DFT results

Within PW6B95-D3(BJ)//ωB97X-D3(BJ), the gas-phase protolysis W(OH)2Br3 + H2O → W(OH)3Br2 + HBr (remark: the same calculation in ωB97M-V missed its lab check on activation energies; the saddle lies below the separated products; strong spin-orbit coupling is left out) is found to have an activation enthalpy ΔH‡ at 298 K for the doublet pathway from isolated reactants of 13.8 kJ/mol.

the gas-phase protolysis TiH(CH3)Cp2 + H2 → TiH2Cp2 + CH4 was studied in r2SCAN-D4//ωB97X-D3(BJ) (remark: the same calculation in ωB97M-V missed its lab check on activation energies; part of the path wasn't followed, so the barrier may be higher), where its enthalpy of activation at 298 K (singlet pathway, from separated reactants) equals 23.3 kJ/mol.

Within PW6B95-D3(BJ)//ωB97X-D3(BJ), the gas-phase formation of SiH2ClN(CH3)2 and SnHCl3 from SiH3N(CH3)2 and SnCl4 via ligand exchange (remark: not checked against measurements) is found to have an enthalpy of activation at 298 K (singlet pathway, from separated reactants) of 76.8 kJ/mol.

Within ωB97M-V//ωB97X-D3(BJ), the gas-phase abstraction Al(CH3CH(CH3)O)(CH3)2 + Br → Al(CH3CH(CH3)O)(CH2)(CH3) + HBr (remark: this method missed its lab check on activation energies; the saddle lies below the separated products) is found to have an activation enthalpy ΔH‡ at 298 K for the doublet pathway from isolated reactants of 38.0 kJ/mol.

the gas-phase conversion of Si(OCH3)4 to Si(NHNH2)(OCH3)3 via protonolysis by N2H4 with release of CH3OH was studied in PW6B95-D3(BJ)//ωB97X-D3(BJ) (remark: the same calculation in ωB97M-V missed its lab check on activation energies), where its enthalpy of activation at 298 K (singlet pathway, from separated reactants) equals 104.3 kJ/mol.

the gas-phase protolysis ReF6 + HN(CH3)2 → Re(N(CH3)2)F5 + HF was studied in ωB97M-V//ωB97X-D3(BJ) (remark: this method missed its lab check on activation energies; strong spin-orbit coupling is left out), where its activation enthalpy ΔH‡ at 298 K for the doublet pathway from isolated reactants equals 29.9 kJ/mol.

Within r2SCAN-D4//ωB97X-D3(BJ), vapor-phase Si2H6 addition to VOCl3 producing V(SiH3O)(SiH3)Cl3 (remark: not checked against measurements) is found to have an enthalpy of activation at 298 K (singlet pathway, from separated reactants) of 117.1 kJ/mol.

the gas-phase ligand exchange Pt(CH3)2(cod) + BCl3 → Pt(CH3)(cod)Cl + BCl2CH3 (cod: 1,5-cyclooctadiene) was studied in PW6B95-D3(BJ)//ωB97X-D3(BJ) (remark: not checked against measurements; a far lower saddle may exist), where its enthalpy of activation at 298 K (singlet pathway, from separated reactants) equals 14.7 kJ/mol.

Within PW6B95-D3(BJ)//ωB97X-D3(BJ), the gas-phase oxidative addition WCp2 + Cl2 → WCp2Cl2 (remark: the same calculation in ωB97M-V missed its lab check on activation energies; strong spin-orbit coupling is left out) is found to have an enthalpic barrier at 298 K from infinitely separated reactants along the triplet reaction path of -11.6 kJ/mol.

the gas-phase abstraction Mo((CH3)3CN)2Cl2 + H → Mo((CH3)3CN)2Cl + HCl was studied in ωB97M-V//ωB97X-D3(BJ) (remark: this method missed its lab check on activation energies), where its activation enthalpy ΔH‡ at 298 K for the doublet pathway from isolated reactants equals -13.6 kJ/mol.

Within r2SCAN-D4//ωB97X-D3(BJ), vapor-phase BCl3 addition to WOF4 producing W(BCl2O)ClF4 (remark: not checked against measurements) is found to have an enthalpy of activation at 298 K (singlet pathway, from separated reactants) of 46.4 kJ/mol.

the gas-phase formation of GeH2(CH3)2 and AlH(CH3)2 from GeH3CH3 and Al(CH3)3 via ligand exchange was studied in r2SCAN-D4//ωB97X-D3(BJ) (remark: not checked against measurements), where its enthalpy of activation at 298 K (singlet pathway, from separated reactants) equals 89.9 kJ/mol.